{"formula": "WMo₃SSe₇", "sg": "#156", "case": "neutral selenium self-interstitial (Seᵢ), supercell of 36 atoms", "xc": "evGW0@r2SCAN", "calculated max. energy gap near EF [eV]": 0.779, "calculated HOMO-LUMO gap [eV]": 0.779}
{"formula": "InAlAsSb", "sg": "P3m1", "case": "neutral Al-on-Sb antisite, 36-atom cell", "xc": "CAM-B3LYP", "remark": "doubtful", "calculated max. energy gap near EF [eV]": 2.568, "calculated HOMO-LUMO gap [eV]": 2.568, "total spin magnetic moment of the cell [μ_B]": 0.000}
{"formula": "TiSi3O8", "sg": "P3", "xc": "HISS", "calculated max. energy gap near EF [eV]": 7.023, "calculated HOMO-LUMO gap [eV]": 7.023}
{"formula": "LaAlWO6", "sg": "P312", "case": "Ce substituting for La, 1 in 6", "xc": "B3LYP", "calculated max. energy gap near EF [eV]": 3.110, "calculated HOMO-LUMO gap [eV]": 1.785, "total spin magnetic moment of the cell [μ_B]": 1, "maximum local spin moment [μ_B]": 0.942}
{"formula": "Cs2RbInI4", "sg": "P2/m", "case": "S substituting for I (next to 3 Cs, 1 In and 2 Rb), 1 in 16", "xc": "r2SCAN", "calculated max. energy gap near EF [eV]": 1.813, "calculated HOMO-LUMO gap [eV]": 1.002}
{"formula": "HfSnO₄", "sg": "#31", "case": "lanthanum-on-hafnium substitution (La_Hf), site fraction 1/4", "xc": "HSE06", "calculated max. energy gap near EF [eV]": 3.580, "calculated HOMO-LUMO gap [eV]": 0.000}
{"formula": "MgCdZn₂Se₄", "sg": "#8", "case": "phosphorus-on-selenium substitution (P_Se) (next to 1 Cd, 1 Mg and 2 Zn), site fraction 1/16", "xc": "HSE06", "remark": "doubtful: a missing or small moment may come from starting with too little spin, or none", "calculated max. energy gap near EF [eV]": 2.140, "calculated HOMO-LUMO gap [eV]": 0.000}
{"formula": "Ga₃P₂As", "sg": "#146", "case": "antimony-on-arsenic substitution (Sb_As) (site 1 of 2), site fraction 1/4", "xc": "DD-RSH-CAM", "calculated max. energy gap near EF [eV]": 1.653, "calculated HOMO-LUMO gap [eV]": 1.653}
{"formula": "MgCd₂Zn₂O₅", "sg": "#8", "xc": "HSE06", "calculated max. energy gap near EF [eV]": 1.974, "calculated HOMO-LUMO gap [eV]": 1.974}
{"formula": "Pb₃Sn₃Se₂Te₄", "sg": "#8", "case": "antimony-on-lead substitution (Sb_Pb) (site 3 of 3), site fraction 1/9", "xc": "HSE06", "remark": "doubtful: the k-points may have missed a band edge, or a crossing of bands", "calculated max. energy gap near EF [eV]": 0.391, "calculated HOMO-LUMO gap [eV]": 0.000}
{"formula": "RbAgSe₃", "sg": "#15", "case": "antimony-on-selenium substitution (Sb_Se) (4-fold site), site fraction 1/18", "xc": "r2SCAN", "calculated max. energy gap near EF [eV]": 0.616, "calculated HOMO-LUMO gap [eV]": 0.616}
{"formula": "Cs2ZrBr5I", "sg": "I4mm", "xc": "DD-RSH-CAM", "calculated max. energy gap near EF [eV]": 4.696, "calculated HOMO-LUMO gap [eV]": 4.696}
{"formula": "zinc-blende ZnS", "case": "titanium-on-zinc substitution (Ti_Zn), site fraction 1/16", "xc": "HSE06", "calculated max. energy gap near EF [eV]": 1.734, "calculated HOMO-LUMO gap [eV]": 1.714, "total spin magnetic moment of the cell [μ_B]": 2, "maximum local spin moment [μ_B]": 1.570, "lab value": "undoped ZnS (zinc-blende, F-43m): band gap 3.67 eV (298 K, direct, optical absorption)"}
{"formula": "α-sodium monouranate", "xc": "HSE03", "calculated max. energy gap near EF [eV]": 3.558, "calculated HOMO-LUMO gap [eV]": 3.558}
{"formula": "ThTl₂F₆", "sg": "#189", "case": "neutral vacant fluorine site (Va_F) (1-fold site), supercell of 27 atoms", "xc": "DD-r2SCANH", "calculated max. energy gap near EF [eV]": 3.928, "calculated HOMO-LUMO gap [eV]": 1.393, "total spin magnetic moment of the cell [μ_B]": 1, "maximum local spin moment [μ_B]": 0.064}
{"formula": "LiH₃NI", "sg": "#4", "case": "neutral interstitial argon (Arᵢ), supercell of 48 atoms", "xc": "TASK", "calculated max. energy gap near EF [eV]": 6.677, "calculated HOMO-LUMO gap [eV]": 6.677}